Computed values

Q: What does GGA-PBE give for GaAlWO6 [P-421m] (under biaxial strain of -1% in the (001) plane)?
A: The out-of-plane strain ε⊥ for the (001) orientation is 0.628 %.

Q: What does GGA-PBE give for CdZnTe2 [P-4m2] (under biaxial strain of -2% in the (001) plane)?
A: The out-of-plane strain ε⊥ for the (001) orientation is 2.305 %.

Task: estimate the GGA-PBEsol result for SmMn2Si2 [I4/mmm] (under biaxial strain of -1% in the (001) plane).
Answer: out-of-plane strain ε⊥ for the (001) orientation 0.962 %

Q: What does r²SCAN give for SrRuO3 [I4/mcm] (under biaxial strain of -2% in the (001) plane)?
A: The out-of-plane strain ε⊥ for the (001) orientation is 1.749 %.